## MgGa2SnN4 (space group Pm), neutral Ga vacancy defect (Vac_Ga) (site 2 of 2), 32-atom simulation cell, with respect to the elemental phases
r2SCAN results
formation energy E_f: 6.95 eV

## BaCaCdAs2(110) slab (space group Cmc21), 8.6 Å slab
HSE06 results
valence band maximum below the vacuum level: 3.38 eV

## Y3Ni2Si2(100) slab (space group Immm), 4.0 Å slab
r2SCAN+rVV10 results
work function Φ: 3.57 eV

## In3AlAs4 (space group P3m1), neutral antisite As on the Al sublattice (As_Al), 32-atom simulation cell, with respect to the elemental phases
HSE06 results
remark: doubtful: it includes the strain energy of another functional's geometry
formation energy E_f: 2.22 eV

## TaMoSSe3 (space group P3m1), substitutional Sb on the S site (Sb_S) (next to 3 Mo), 1/6 substitution
optB88-vdW results
density of states within about 0.4 eV of the Fermi energy: 0.494 states/eV per atom

## CaSnS2 (space group P4/nmm)
DSH results
remark: doubtful: the k-points may have missed a band edge, or a crossing of bands
theoretical largest energy gap near the Fermi level: 0.854 eV
theoretical HOMO-LUMO gap: 0.854 eV

## HfZrNbN3 (space group P-6m2), substitutional Ti on the Hf site (Ti_Hf), 1/8 substitution
MACE-MPA-0 (machine-learned potential) results
substitutional energy: 0.23 eV

## Mg2Pt9Sn (space group P4/mmm), neutral Pt vacancy defect (Vac_Pt) (site 1 of 4), 24-atom simulation cell, with respect to the elemental phases
r2SCAN results
formation energy E_f: 0.87 eV